First-principles data

Na₂PbPuSe₄ (P2/m) by r²SCAN+rVV10 -> magnetic moment 0.00 μB per atom
Li₃AuO₃ (P4₂/mnm) by r2SCAN meta-GGA -> shear modulus 35.4 GPa, Young's modulus 93.0 GPa, Poisson ratio 0.31, density 5.98 g/cm³, hydrostatic bulk modulus 82.2 GPa, universal anisotropy index 0.20; vs measured: density 5.93 g/cm³ (powder, from unit cell)
Ta3Cr8Al (P3m1) by r2SCAN meta-GGA -> mean Bader charge (Ta) 0.68 e, mean Bader charge (Cr) -0.38 e, mean Bader charge (Al) 1.01 e
Na₃Ce₂InS₆ (C2/m) by r2SCAN meta-GGA -> electron mass (at 3° from a) 0.52 m_e, electron mass (along b) 0.60 m_e, electron mass (at 3° from the normal to the ab plane) 2.9 m_e
LaAg(SO₄)₂ (P1̄) by HSE06 hybrid DFT -> theoretical least direct gap 6.04 eV, theoretical band gap with spin-orbit coupling 5.87 eV, theoretical least direct gap with spin-orbit coupling 5.94 eV
CsZnUSe3 (Cmcm) by r²SCAN+rVV10 -> mean Bader charge (Cs) 0.81 e, mean Bader charge (Zn) 0.72 e, mean Bader charge (U) 1.82 e, mean Bader charge (Se) -1.12 e
SrLaAlS₄ (P2₁/m) by r2SCAN meta-GGA (remark: elastically unstable) -> elastic constant (C46) -5.9 GPa
C₅H₉CdClN₂S₃ (P1̄) by HSE06 hybrid DFT -> theoretical band gap 4.91 eV
NiSnSbO₆ (C2/c) by r²SCAN+U -> electrons per atom (filled shells, Ni 3d) 8.1, band centre from the valence band top (filled shells, Ni 3d) -2.45 eV, electrons per atom (filled shells, Sn 5s) 0.6, band centre from the valence band top (filled shells, Sn 5s) -6.47 eV, electrons per atom (filled shells, Sn 5p) 0.8, band centre from the valence band top (filled shells, Sn 5p) -3.94 eV
TiSnO4 (Cm) by r2SCAN meta-GGA -> mean Bader basin volume (Ti) 7.0 Å³, mean Bader basin volume (Sn) 9.8 Å³, mean Bader basin volume (O) 12.8 Å³
Zr₂Zn₃ (P4/mbm) by r2SCAN meta-GGA -> width of hyperbolic range 0.00 eV, mean interband ε2 from 800 to 2500 nm 42
scheelite SmVO₄ by r2SCAN meta-GGA -> nearest neighbours (V–O) 1.72 Å, nearest neighbours (Sm–O) 2.42 Å
La₂Rh₃Sn (R3̄m) by r2SCAN meta-GGA -> permittivity at 633 nm (ε1) -1.4, permittivity at 633 nm (ε2) 21
TlSrNpBr₆ (P3̄1c) by r²SCAN+rVV10 -> theoretical least direct gap 1.92 eV
Heusler Ru2TiSn (Fm-3m) by r2SCAN meta-GGA -> gap slope with pressure 0.9 meV/GPa, theoretical gap slope with log volume -0.19 eV, theoretical least direct gap slope with log volume -0.37 eV, hydrostatic bulk modulus 225 GPa
Sc₆Rh₇Al₁₆ (Fm3̄m) by r2SCAN meta-GGA -> interband ε2 (0.5 eV) 68, interband ε2 (0.75 eV) 66, interband ε2 (1 eV) 38, interband ε2 (1.25 eV) 25, interband ε2 (1.5 eV) 19, interband ε2 (2 eV) 13
Ba₄SrPu₃O₁₂ (Im3̄m) by r2SCAN meta-GGA -> site moments (Pu) 2.91 μB
Y2Pt3Al9 (C2/c) by r2SCAN meta-GGA -> states at the Fermi level per eV per atom of its element (Y 4d) 0.73, states at the Fermi level per eV per atom of its element (Pt 5d) 0.16, states at the Fermi level per eV per atom of its element (Al 3p) 0.13
BiCr(PO₄)₂ (P3̄m1) by r²SCAN+U -> formation energy -2.26 eV per atom
Cs₂NaTiOF₅ (I4mm) by r2SCAN meta-GGA -> volume 16.8 Å³ per atom
CaGa₂Te₄ (Cccm) by r²SCAN+rVV10 shifted to the HSE06 gap -> refractive index at long wavelengths 2.98, electronic permittivity 8.88, refractive index at 589 nm 3.56, birefringence at long wavelengths 0.349, birefringence at 589 nm 0.435, onset of direct absorption at 1 per μm 2.20 eV
Ba₂SnP₂ (P2₁/c) by r²SCAN+rVV10 shifted to the HSE06 gap -> refractive index at 589 nm (perpendicular to the bc plane) 3.08, refractive index at 589 nm (along c) 4.09, refractive index at 589 nm (along b) 4.10
Pd₆Ag₅Au (C2/m) by r2SCAN meta-GGA -> absorption of a small sphere in water (400 to 700 nm) 20 μm²/μm³, absorption of a small sphere in water (700 to 1350 nm) 5.6 μm²/μm³
Bi₅Fe₂O₁₂ (C2/m) by r²SCAN+U -> elastic constant (C44) 46.1 GPa, elastic constant (C55) 46.5 GPa, elastic constant (C66) 48.7 GPa, elastic constant (C15) 19.5 GPa, elastic constant (C25) -1.5 GPa, elastic constant (C35) -13.5 GPa
Ra₂La₂MgTi₃O₁₂ (R3̄m) by r2SCAN meta-GGA -> electron effective mass 1.40 electron masses
MnCo₂ (Fd3̄m) by r2SCAN meta-GGA -> theoretical band gap 0.00 eV
SrAuIn₄ (Cmcm) by r2SCAN meta-GGA -> theoretical band gap 0.00 eV
C4H9B5La2O15 (Cc) by r²SCAN+rVV10 -> bulk over shear modulus 1.79, longitudinal sound speed 5.41 km/s, transverse sound speed 3.06 km/s, mean sound speed 3.40 km/s, Debye temperature 473 K, minimum lattice thermal conductivity 1.4 W/(m K)
Mg4Zn2Ga5 (P2/m) by r2SCAN meta-GGA -> width of hyperbolic range 0.00 eV, mean interband ε2 from 800 to 2500 nm 68
NaSr₃UO₆ (R3̄c) by r²SCAN+U -> distance to the next valence band of its spin 0.00 eV, distance to the valence top of the other spin 1.44 eV
AgSnSbS₄ (Imma), 121Sb Mössbauer spectrum by r2SCAN meta-GGA -> isomer shift against InSb (Sb) -9.34 mm/s, quadrupole coupling (Sb) -0.98 mm/s, field gradient Vzz (Sb) 2.23 ×10²¹ V/m², field gradient's asymmetry (Sb) 0.80
TiPtGa₂ (Cmcm) by r2SCAN meta-GGA -> states at the Fermi level per eV per atom of its element (Ti 3d) 1.11, states at the Fermi level per eV per atom of its element (Pt 5d) 0.17, states at the Fermi level per eV per atom of its element (Ga 4s) 0.013, states at the Fermi level per eV per atom of its element (Ga 4p) 0.12